DFT results

At the PBEsol level, tetragonal CdZn₄STe₄ (I4̄, #82) shows an atomic volume of 27.0 Å3/atom.